Calculated properties

Q: What does r2SCAN meta-GGA give for cleavage through a sheet of Nb on Ru sites in the (0001) plane of Ru in P63/mmc (3.95 Nb per nm² or 1 per 4 primitive cells of the plane, neutral cell, cut between atomic planes 2.13 Å apart) (remark: not checked against measurements)?
A: The rigid ΔW_sep per Nb atom (doped minus pure crystal) is -0.16 eV, the peak tensile stress in unrelaxed cleavage is 38.1 GPa and the change in peak cohesive stress (σ_max − σ_max,pure)/σ_max,pure is -3.7 %.